Computed values

formula  space group  case  theory  remark  result
disilicon dinitride oxide (Si2N2O)  Cmc2_1, no. 36  vacancy on the N sublattice, spin-polarized, total moment 0 μB at charge state -1 and 1 μB at charge state -2  DD-r2SCAN  -  charge-state transition level (-2/-1) referenced to the VBM 7.05 eV; charge-state transition level (-2/-1) under the CBM 1.00 eV
one excess Zn atom in methyl-terminated silicate glass (SiCOH) having 2 methyl groups per 3 Si atoms  -  energetically preferred site of each cell, arithmetic mean over cells  DD-PBE0 on r2SCAN geometries  not checked against measurements; the glass is a bond-switching model  charge-state transition level (0/+2) referenced to the VBM 4.60 eV
silicon carbodiimide nitride (Si2CN4)  Aea2, no. 41  interstitial B atom  DD-RSH-CAM  a lower state may be missing; this method missed its lab check  charge-state transition level (+1/+3) referenced to the VBM 2.00 eV; charge-state transition level (+1/+3) under the CBM 5.46 eV; charge-state transition level (0/+1) referenced to the VBM 3.88 eV; charge-state transition level (0/+1) under the CBM 3.59 eV; charge-state transition level (-1/0) referenced to the VBM 4.62 eV; charge-state transition level (-1/0) under the CBM 2.85 eV
Cu substitutional at the Te site of freestanding single-layer 2H-MoTe2  -  -  rev-vdW-DF2  such values missed their lab check  charge-state transition level (0/+1) referenced to the VBM 0.23 eV; charge-state transition level (0/+1) under the CBM 0.88 eV; ε(+1/0) − E_vac -4.85 eV; charge-state transition level (-1/0) referenced to the VBM 0.91 eV; charge-state transition level (-1/0) under the CBM 0.20 eV; ε(0/-1) − E_vac -4.17 eV
ferroelectric orthorhombic hafnium(IV) oxide  -  interstitial B atom  DFT-HSE06  a lower state may be missing; the host's gap may be too narrow; this method missed its lab check  charge-state transition level (+1/+3) referenced to the VBM 4.22 eV; charge-state transition level (+1/+3) under the CBM 1.85 eV; charge-state transition level (-1/+1) referenced to the VBM 4.32 eV; charge-state transition level (-1/+1) under the CBM 1.75 eV
single titanium atom adsorbed on a suspended SnO monolayer  -  -  r2SCAN+rVV10 + SOC  the electrons may not be bound; the same atoms are lower as another defect; one charge is never the lowest in HSE06 (negative U); an unsure charge correction; such values missed their lab check  charge-state transition level (-2/-1) referenced to the VBM 3.86 eV; charge-state transition level (-2/-1) under the CBM -0.45 eV; ε(-1/-2) − E_vac -2.00 eV
silicon atom replacing molybdenum in a free-standing MoSi2N4 monolayer  -  -  r2SCAN+rVV10 + SOC  its spin or shape changed in this method; such values missed their lab check  charge-state transition level (0/+1) referenced to the VBM -0.10 eV; charge-state transition level (0/+1) under the CBM 2.00 eV; ε(+1/0) − E_vac -5.58 eV; charge-state transition level (-1/0) referenced to the VBM 0.77 eV; charge-state transition level (-1/0) under the CBM 1.13 eV; ε(0/-1) − E_vac -4.70 eV
boron nitride (BN)  F-43m, no. 216  interstitial Cl atom  DD-RSH-CAM  a lower state may be missing; not converged with the cell's size; this method missed its lab check  charge-state transition level (-1/0) referenced to the VBM 4.89 eV; charge-state transition level (-1/0) under the CBM 1.65 eV